Q: What does PBEsol give for fergusonite lutetium niobate ((001)-plane biaxial strain: +1.5%)?
A: The maximum first-shell bond length around lutetium is 2.378 angstrom and the strain perpendicular to the (001) plane is -1.454 %.